Computed values

crystal; symmetry; case; functional; remark; result; experiment
C6Li; P6/mmm; -; r2SCAN+D3(BJ); -; calculated band gap E_g 0.0 eV; band gap 0 eV (a metal, no gap)
Al5NAs4; Cm; neutral Al vacancy (site 5 of 5), 50-atom cell, from the pure elements; DFT (LDA); doubtful: it includes the strain energy of another functional's geometry; E_form 2.7 eV; -
PtSSe3Zr; -; point defect In_Zr in a sheet, sublattice concentration 1/6; DFT-r2SCAN; -; energy of substitution 3.7 eV; -
Rb2HOCl; P21/m; -; r2SCAN+rVV10; doubtful: it includes the strain energy of another functional's geometry; ΔE_f -1.8 eV per atom; -